First-principles data

orthorhombic MnScO3 [#62] was studied in r2SCAN+U, where its magnetic moment equals 0.80 μB/atom.
Within r2SCAN, hexagonal MnOsAs [#189] is found to have a formation energy of -0.09 eV per atom.
LiCoF4 [P21212] was studied in r2SCAN+U, where its magnetic moment equals 0.00 μB/atom.
Within r2SCAN, SrAl2ThO6 [Pmma] is found to have a formation energy of -3.55 eV per atom.
Within HSE06, tetragonal Cs2PdF5 [#123] is found to have a largest site-resolved magnetic moment of 0.57 μB and a spontaneous magnetization of 0.00 T.
Fr5Pb2F9 [I4/mmm] was studied in r2SCAN, where its computed bandgap equals 2.84 eV.
Within r2SCAN+U+rVV10, VReCl6 [P-31c] is found to have a largest site-resolved magnetic moment of 2.36 μB, a spontaneous magnetization of 0.00 T and an energy advantage of parallel spin alignment over the best alternative arrangement of -69 meV per magnetic atom.
rhombohedral Na3AuS2 [#167] was studied in PBE, where its computed Eg^dir equals 2.78 eV.
hexagonal KZr2AsTe2 [#194] was studied in r2SCAN, where its atomic volume equals 27.3 Å3/atom.
Within r2SCAN, tetragonal RbCaOsO4 [#129] is found to have a magnetic moment of 0.00 μB/atom.
Within r2SCAN+rVV10, monoclinic KTaS3 [#4] is found to have a computed Eg^dir of 0.38 eV.
Within PBE, rhombohedral Mg2Ag5Ga3 [#166] is found to have a calculated density of 7.21 g cm⁻³, a cohesive energy Ec of 2.46 eV per atom and a density of states at the Fermi energy of 0.30 per eV per atom.